DFT results

## CuNb₂Sb₃ (space group P4̄m2), +0.75% [001] uniaxial strain
DFT (r2SCAN) results
average transverse strain: -0.212 %

## CsRb₃K₂As₂ (space group P3m1), +1% [0001] uniaxial strain
DFT (r2SCAN) results
average transverse strain: -0.184 %

## RbLiCl₂ (space group P4/nmm), +0.8% [001] uniaxial strain
DFT (r2SCAN) results
average transverse strain: -0.073 %

## EuAgSeF (space group P4/nmm), +1% [110] uniaxial strain
DFT-PBEsol results
average transverse strain: -0.342 %

## GeSbSe₃ (space group R3̄), -0.5% [11̄00] uniaxial strain
r2SCAN+D3(BJ) results
average transverse strain: 0.159 %

## InGa₄As₂Sb₃ (space group R3m), +1.5% [0001] uniaxial strain
DFT (r2SCAN) results
average transverse strain: -0.276 %

## Al₅N₂P₂As (space group R3m), -3% [11̄00] uniaxial strain
DFT (r2SCAN) results
average transverse strain: 0.804 %

## CdZn₃Se₂Te₂ (space group R3m), +1.5% [112̄0] uniaxial strain
hybrid DFT (HSE06) results
average transverse strain: -0.431 %

## 1T-HfSe₂, -1.5% [112̄0] uniaxial strain
r2SCAN+D3(BJ) results
average transverse strain: 0.273 %

## InGa7Se6S2 (space group P3m1), -2% uniaxial strain along [11-20]
r2SCAN+D3(BJ) results
average transverse strain: 0.467 %

## InBSb₂ (space group P4̄m2), -1.6% [001] uniaxial strain
DFT-PBEsol results
average transverse strain: 0.576 %

## SrCu (space group R3̄m), -1% [0001] uniaxial strain
DFT (r2SCAN) results
average transverse strain: 0.135 %

## tetragonal YNbO₄ (space group I4₁/a), -0.75% [001] uniaxial strain
DFT (r2SCAN) results
average transverse strain: 0.137 %

## LiNbO3-type ZnSnO₃, +0.75% [0001] uniaxial strain
DFT (r2SCAN) results
average transverse strain: -0.196 %

## PdCoO₂ delafossite, +1.5% [11̄00] uniaxial strain
DFT (r2SCAN) results
average transverse strain: -0.366 %

## Ba₂ZnF₆ (space group P3̄m1), +0.75% [0001] uniaxial strain
DFT (r2SCAN) results
average transverse strain: -0.245 %

## Co₂PdPt₅ (space group I4/mmm), +2.4% [001] uniaxial strain
DFT (r2SCAN) results
average transverse strain: -0.801 %

## SiO₂ (space group I4̄2d), +1% [110] uniaxial strain
DFT (r2SCAN) results
average transverse strain: 0.004 %

## K3ScCl6 (space group R-3), +2.4% uniaxial strain along [0001]
hybrid DFT (HSE06) results
average transverse strain: -0.567 %

## Ba₃Au₂Zn₂As₄ (space group P3̄m1), +1.5% [11̄00] uniaxial strain
DFT (r2SCAN) results
average transverse strain: -0.403 %

## BaZnO₂ (space group P3₁21), -1% [11̄00] uniaxial strain
hybrid DFT (HSE06) results
average transverse strain: 0.343 %

## InAlN2 (space group P3m1), +0.8% uniaxial strain along [1-100]
DFT (r2SCAN) results
average transverse strain: -0.210 %

## MgMoN₂ (space group P6₃/mmc), -1% [0001] uniaxial strain
DFT (r2SCAN) results
average transverse strain: 0.126 %

## ZnZrF₆ (space group R3̄), -1.6% [0001] uniaxial strain
DFT-PBEsol results
average transverse strain: 0.645 %

## AcSBr (space group P4/nmm), +2.4% uniaxial strain along [001]
DFT (r2SCAN) results
average transverse strain: -0.479 %

## Ti₃Mo₃Ge₂Si (space group P6̄2m), +2% [0001] uniaxial strain
DFT (r2SCAN) results
average transverse strain: -0.521 %

## Ga2PSb (space group P3m1), +0.5% uniaxial strain along [1-100]
DFT (r2SCAN) results
average transverse strain: -0.104 %

## InGaZnO₄ (space group R3m), -1.5% [11̄00] uniaxial strain
DFT (r2SCAN) results
average transverse strain: 0.531 %

## Rb2LiRhBr6 (space group P-3m1), +2% uniaxial strain along [11-20]
DFT (r2SCAN) results
average transverse strain: -0.405 %

## Ga2AlN3 (space group P3m1), -1.5% uniaxial strain along [0001]
DFT (r2SCAN) results
average transverse strain: 0.262 %

## Al₄AsS₃ (space group I4/mmm), +1.2% [001] uniaxial strain
DFT (r2SCAN) results
average transverse strain: -0.308 %

## 1T-TiTe₂, +1% [11̄00] uniaxial strain
r2SCAN+D3(BJ) results
average transverse strain: -0.252 %